DFT results

formula	symmetry	case	method	remark	surface formation energy [J/m²]
TiV₂	P6₃/mmc	(101̄0)-oriented surface, 13.0-Å-thick slab	hybrid DFT (HSE06)	doubtful: it includes the strain energy of another functional's geometry	1.96